rev-vdW-DF2 gives SiHSiH on Ru(10-11) (remark: this method missed its lab check; an adsorbate has partly split) a formation energy (against SiH4(g) and H2(g)) of -4.75 eV.
optB88-vdW//rev-vdW-DF2 gives CH₃CHC(C)O on Mo(321) (remark: the same calculation in rev-vdW-DF2 missed its lab check) a formation energy (against CH4(g), H2O(g) and H2(g)) of 2.18 eV.